First-principles data

r²SCAN predicts that tetragonal TiMoZn2 [P4/mmm] has an electrons per atom (filled shells, Ti 3d) of 3.0, a band centre from the Fermi level (filled shells, Ti 3d) of -1.66 eV, an electrons per atom (filled shells, Mo 4d) of 5.9, a band centre from the Fermi level (filled shells, Mo 4d) of -1.84 eV, an electrons per atom (filled shells, Zn 3d) of 9.9 and a band centre from the Fermi level (filled shells, Zn 3d) of -7.25 eV.

r²SCAN predicts that rhombohedral Zr2PdAl3 [R-3m] has an elastic constant (C11) of 239 GPa, an elastic constant (C12) of 70.1 GPa, an elastic constant (C13) of 78.3 GPa, an elastic constant (C33) of 263 GPa, an elastic constant (C44) of 79.1 GPa and an elastic constant (C14) of -3.6 GPa.

r²SCAN predicts that monoclinic Sc2O(TeO3)2 [C2/c] has an electrons per atom (filled shells, O 2p) of 5.0 and a band centre from the valence band top (filled shells, O 2p) of -2.61 eV.

r2SCAN+rVV10 predicts that monoclinic Sr3Ca2Bi4 [P2_1/c] has a computed least direct gap of 0.28 eV and a computed band gap with spin-orbit coupling of 0.08 eV.

r²SCAN predicts that NdRu4Sb12 [Im-3] (remark: metallic, and in good metals electrons carry most of the heat) has a bulk over shear modulus of 1.92, a longitudinal sound speed of 4.63 km/s, a transverse sound speed of 2.57 km/s, a mean sound speed of 2.86 km/s, a Debye temperature of 296 K and a minimum lattice thermal conductivity of 0.66 W/(m K).

HSE06 gives GaSeCl [Pnnm] a computed least direct gap of 3.72 eV and a computed band gap with spin-orbit coupling of 3.63 eV.

r²SCAN gives monoclinic Ti2Nb3Si4 [P2_1/c] a field gradient Vzz (Ti) of 1.75 ×10²¹ V/m², a field gradient's asymmetry (Ti) of 0.24, a quadrupole coupling size (Ti) of 10.5 MHz and a highest NQR line (Ti) of 2.23 MHz.

r²SCAN predicts that tetragonal ThPd2Si2 [I4/mmm] has a wavelength (dip in reflectance) of 700 nm and a reflectance (dip in reflectance) of 49 %.

r²SCAN predicts that orthorhombic Sc6Ag5Zn [Cmmm] has a colour CIELAB (L*) of 67, a colour CIELAB (a*) of 8, a colour CIELAB (b*) of -3 and a colour CIELAB (C*) of 8.

r²SCAN predicts that tetragonal AgCu2GeS4 [I-42m] (remark: metallic, and in good metals electrons carry most of the heat) has a bulk over shear modulus of 3.27, a longitudinal sound speed of 4.84 km/s, a transverse sound speed of 2.26 km/s, a mean sound speed of 2.54 km/s, a Debye temperature of 282 K and a minimum lattice thermal conductivity of 0.72 W/(m K).

r²SCAN gives tetragonal LaPdAgSn2 [P4/nmm] an interband ε2 (3 eV) of 11 and an interband ε2 (5 eV) of 7.6.

r²SCAN gives rhombohedral Sc4IrCu2Al [R-3m] an interband ε2 (3 eV) of 11 and an interband ε2 (5 eV) of 11.

HSE06 gives trigonal Rb3As2Cl9 [P-3m1] a computed band gap of 3.06 eV.

r2SCAN+rVV10 gives AuSbSe2 [R-3m] a formation energy of -0.02 eV/atom.

r2SCAN+rVV10 predicts that monoclinic Rb2Tl2HgBr6 [C2/m] has an electrons per atom (filled shells, Rb 4p) of 6.0, a band centre from the valence band top (filled shells, Rb 4p) of -9.79 eV, an electrons per atom (filled shells, Tl 6s) of 1.9, a band centre from the valence band top (filled shells, Tl 6s) of -3.64 eV, an electrons per atom (filled shells, Tl 6p) of 0.8 and an electrons per atom (filled shells, Hg 5d) of 10.

r2SCAN+U gives triclinic Sr5Np5O18 [P-1] an energy above hull of 0.0 meV/atom and a density of 7.44 g/cm³.